Simulation summary

DFT (PBEsol) gives hexagonal RuBaO₃ (P6₃mc) (biaxially strained by -3% in the (101̄0) plane) a near-Fermi-level density of states (DOS, window half-width ≈ 0.2 eV) of 0.735 states/eV per atom, an energy difference ΔE with respect to the unstrained lattice of 17.03 meV per atom and a direction-averaged in-plane stress σip (positive for tension) of -5.919 GPa.
DFT (r2SCAN) gives rhombohedral GaAl₄Zn₃ (R3̄m) ([11̄00]–[112̄0] shear strain: +1.2%) a near-Fermi-level density of states (DOS, window half-width ≈ 0.2 eV) of 0.330 states/eV per atom, an energy difference ΔE with respect to the unstrained lattice of 0.111 meV per atom and a shear stress component of 0.226 GPa.
PBEsol+SOC predicts that L10 AuAg (P4/mmm) has a near-Fermi-level density of states (DOS, window half-width ≈ 0.2 eV) of 0.294 states/eV per atom and a Fermi-surface average of vF of 11.54 10⁵ m/s.
PBEsol+D3(BJ) gives Bi2Te3-type In₂Te₃ (under an applied pressure of 0.5 GPa) a near-Fermi-level density of states (DOS, window half-width ≈ 0.2 eV) of 0.293 states/eV per atom.